Simulation summary

r²SCAN+rVV10 predicts that one Kr atom in amorphous Si2N2O (remark: not checked against measurements; a learned potential made the glass; in some cells counted from a lower form of the glass) has a median migration energy E_m of 5 model cells (deepest site to the peak of the lowest-barrier path across the glass) of 5.62 eV and an E_top − E_site for diffusion, ZPE included (highest point of the easiest path through the glass above the lowest-energy site, 5-cell median) of 5.63 eV.

LDA on r²SCAN+rVV10 geometries gives the 180° ferroelectric domain wall parallel to (010) in the polar orthorhombic (Pca2_1) phase of Hf₀.₅Zr₀.₅O₂ (with the tetragonal pattern kept and the polar layers in register, cations ordered in planes that alternate along c, at -3% biaxial strain across the polar axis) (remark: not checked against measurements) a domain wall formation energy per unit area of 381.3 mJ/m² and an E_m of the whole wall for one step, with O retained in its cation tetrahedron of 79.5 mJ/m².

transition-state theory on r²SCAN+rVV10 predicts that the reaction [C2H3O2]* + TiCl4 → Cl* + [C2H3O2]TiCl3 at a full inhibitor layer of acetic acid (bound by AcOH + OH* → C2H3O2* + H2O; 3.4 per nm²) on amorphous SiO₂ film surface with an areal OH density of 4.1/nm² (1.45 nm² cell, gas at 10 Pa) (remark: not checked against measurements; an unconfirmed saddle; one patch of a glass that a learned potential made; the separated products may be too high; the slab has a lower form; with estimated vibrations) has a base-10 logarithm of the per-site net rate in s⁻¹ at 150 °C, assuming no competing reactions of -6.7, a base-10 logarithm of the per-site net rate in s⁻¹ at 250 °C, assuming no competing reactions of -5.6 and a base-10 logarithm of the per-site net rate in s⁻¹ at 350 °C, assuming no competing reactions of -4.8.

optB88-vdW//r²SCAN+rVV10 predicts that MoOCl4 adsorbed on a full inhibitor layer of acetylacetone (enol) (bound by Hacac → C5H7O2* + ½ H2; 3.3 per nm²) on Mo(110) (clean surface) (1.54 nm² cell) (remark: not checked against measurements; the adsorbed precursor is ionized, so this holds only at about one per cell) has an adsorption energy for molecular (undissociated) adsorption, negative if favorable of -1.93 eV.

RPBE ΔSCF on r²SCAN+rVV10 geometries predicts that a C atom (bonded to 3 H and C; one of 2 alike) of intact adsorbed 3-hexyne on Ru(0001) with one hcp-bound O atom per four top-layer Ru atoms (2×2 periodicity) (coverage 0.99 per nm²) (remark: its lab check passed, but had no case like this) has a C 1s core-electron binding energy (CEBE) from E_F on a scale anchored to one measured line of 284.36 eV.

LDA predicts that polar orthorhombic (Pca21) ZrO2 with Zn on 6.25% of the cation sites and compensating vacancies on 3.12% of the O sites (stress-free, one quasi-random Zr30Zn2O62 cell, uniform polarization reversal with oxygen crossing the cation planes, through Pbcm) (remark: not checked against measurements; includes an atom's hop to another site) has an activation barrier for ferroelectric switching of 131.7 meV per formula unit, a relative energy of the reversed state (initial state = 0, dopants not redistributed) of 24.5 meV per formula unit and a P_s along c (ΔP/2) of 72.7 μC cm⁻².

rev-vdW-DF2 predicts that Al(CH₃)-covered Pt(111) (1.29 nm² cell) (remark: the surface itself rearranges; a forced packing, past saturation) has a work function at an adsorbate density of 10.9 nm⁻² of 4.28 eV and a layer-averaged Bader charge of the adsorbates at a surface density of 10.9 nm⁻² of 1.39 e.

r²SCAN+rVV10 predicts that a free-standing (100) film of 5 cation layers cut from rutile (P42/mnm) GeO2 (bare) (remark: not checked against measurements) has a cation Bader charge averaged over cation layer 1 on both sides (layer 1 = outermost) of 2.45 e, a cation Bader charge averaged over cation layer 2 on both sides (layer 1 = outermost) of 2.58 e and a cation Bader charge averaged over cation layer 3 on both sides (layer 1 = outermost) of 2.59 e.

PBE0-D3(BJ)//ωB97X-D3(BJ) gives the gas-phase dissociation RuCp(allyl)(CO) → RuCp(CO) + allyl (remark: not checked against measurements) a bond dissociation energy D_0 of 3.53 eV.

rev-vdW-DF2 predicts that Ti(C₆H₆)₂ adsorbed on Al-terminated γ-TiAl(110) has a ΔZPE_ads of 0.03 eV, a total net Bader charge summed over the adsorbate atoms of 0.07 e, an adsorption-induced work function change at a coverage of one adsorbate per 1.83 nm² of -0.61 eV and a highest harmonic vibrational frequency of the adsorbate of 3126 1/cm.

scalar-relativistic r²SCAN predicts that a free pair of neutral tungsten and gold atoms (lowest electronic state found, head-on collision, by centre-of-mass energy) (remark: not checked against measurements) has a classical turning point at 1000 eV of 0.774 Å and a classical turning point at 3000 eV of 0.586 Å.

PBEsol on r²SCAN+rVV10 geometries gives rutile-phase TiO₂ containing 2 B in place of Ti and 1 vacant O site per 8 formula units (lowest arrangement found, stress-free, space group P1, the ideal rutile cell's axes a ≤ b) (remark: not checked against measurements; the rutile cell is probably only metastable) an average oxygen Born charge along a of -2.40 e, an average Born effective charge of O along the b axis of -2.20 e and a mean cc component of the Born effective charge tensor of O of -3.05 e.